Experiment gives AgInSe2 (chalcopyrite, I-42d) a density of 5.81 g/cm³ (X-ray). Calculations on AgInSe2 (Amm2) with DFT (r2SCAN) yield a ρ of 5.579 g/cc, an average nearest-neighbor distance of 2.586 angstrom, a lattice parameter along the a axis of 8.667 angstrom, a b lattice parameter of 8.590 angstrom and a c-axis length of 12.17 angstrom.
With DFT (r2SCAN), we obtain for Sr8InN4 (R-3m) a ρ of 3.554 g/cc, an average nearest-neighbor distance of 2.666 angstrom, a lattice parameter along the a axis of 7.716 angstrom, a c-axis length of 23.70 angstrom and a ⟨d⟩ from the In site to its 6 NNs of 3.402 angstrom.
With hybrid DFT (HSE06), we obtain for KBa2O6Cl (R-3m) a ρ of 5.283 g/cc, an average nearest-neighbor distance of 1.997 angstrom, a lattice parameter along the a axis of 8.241 angstrom and a ⟨d⟩ from the Cl site to its 6 NNs of 1.662 angstrom.
With DFT (r2SCAN), we obtain for Pb2Zn3SeTe4 (Immm) a ρ of 7.306 g/cc, an average nearest-neighbor distance of 2.857 angstrom, a lattice parameter along the a axis of 4.156 angstrom, a b lattice parameter of 6.254 angstrom, a c-axis length of 20.98 angstrom and a ⟨d⟩ from the Zn site to its 6 NNs of 2.970 angstrom.
With DFT (r2SCAN), we obtain for RhCu3Al3 (R3m) a ρ of 6.586 g/cc, an average nearest-neighbor distance of 2.528 angstrom, a lattice parameter along the a axis of 2.756 angstrom, a c-axis length of 43.07 angstrom and a ⟨d⟩ from the Rh site to its 12 NNs of 2.663 angstrom.
Calculations on ScGaAl2As4 (C2/m) with DFT (r2SCAN) yield a ρ of 5.087 g/cc, an average nearest-neighbor distance of 2.614 angstrom, a lattice parameter along the a axis of 12.54 angstrom, a b lattice parameter of 3.751 angstrom, a c-axis length of 6.590 angstrom and a lattice parameter β (conventional cell) of 99.36 °.
Calculations on Cs2IrF6 (Fm-3m) with DFT (r2SCAN) yield a ρ of 5.195 g/cc, an average nearest-neighbor distance of 2.234 angstrom, a lattice parameter along the a axis of 9.010 angstrom and a ⟨d⟩ from the Ir site to its 6 NNs of 1.959 angstrom.
Calculations on Pd6In2SnSb (P-6m2) with DFT (r2SCAN) yield a ρ of 9.750 g/cc, an average nearest-neighbor distance of 2.677 angstrom, a lattice parameter along the a axis of 4.424 angstrom, a c-axis length of 11.14 angstrom and a ⟨d⟩ from the Pd site to its 11 NNs of 2.857 angstrom.